Within PET-OMAD-S (machine-learned potential), Zr4Al7B in P-6m2 is found to have an elastic Debye temperature θ_D of 455.3 K.

Within r²SCAN, CsScS2 in R3m is found to have a calculated bandgap of 2.12 eV.

Cd2Zn2S3Te in R3m was studied in PBEsol, where its average volume per atom equals 23.9 Å3/atom.

MoRh2Al in P4/mmm was studied in PET-MAD-S 1.6 (machine-learned potential), where its G_H equals 112.3 GPa, its Hill Young's modulus E_H equals 285.1 GPa, its elastic stiffness constant C11 equals 378.9 GPa, its elastic stiffness constant C12 equals 94.71 GPa, its elastic stiffness constant C13 equals 153.8 GPa and its elastic stiffness constant C33 equals 294.7 GPa.

Within r²SCAN, Y3PS2 in P-3m1 is found to have a resistivity ρ at 300 K of 20.3 uOhm cm.

Within r²SCAN, SrLi2GeS2Se2 in C2 is found to have a static dielectric constant ε_0 of 9.7.

alpha-Ge3N4 (ε_biax = +1.2% in the (11-20) plane) was studied in PBEsol (remark: doubtful: the cell isn't fully relaxed), where its calculated bandgap equals 2.06 eV.

Within HSEsol, NbAgNi4 in F-43m is found to have a mean density of states in a window of roughly ±0.2 eV centred on E_F of 0.420 states/eV per atom, a G_H of 92.02 GPa, a Hill Young's modulus E_H of 243.6 GPa, an elastic stiffness constant C11 of 336.5 GPa, an elastic stiffness constant C12 of 177.2 GPa and an elastic stiffness constant C44 of 101.3 GPa.